Within r2SCAN+rVV10, a neutral Ga atom on Al's site in adsorbate-free AlSb(110) (A = 1.61 nm² per surface cell) is found to have a mean length of the Ga atom's bonds to the host (in the top atomic layer) of 2.63 Å, a mean length of the Ga atom's bonds to the host (in the second atomic layer) of 2.67 Å, a mean length of the Ga atom's bonds to the host (in the third atomic layer) of 2.66 Å, a mean length of the Ga atom's bonds to the host (in the fourth atomic layer) of 2.66 Å and a mean length of the Ga atom's bonds to the host (in the sixth atomic layer) of 2.66 Å.